{"compound": "triclinic C9H10CuN6O", "space_group": "P-1", "method": "r2SCAN+rVV10", "C–H nearest-neighbor distance [angstrom]": 1.08, "shortest N–N distance [angstrom]": 1.15, "C–O nearest-neighbor distance [angstrom]": 1.28, "C–N nearest-neighbor distance [angstrom]": 1.30, "Cu–N nearest-neighbor distance [angstrom]": 1.92}